formula & symmetry & theory & E_f [eV atom⁻¹] \\
\hline
Bi2MgSe4 & R-3m & r2SCAN+rVV10 & -0.72 \\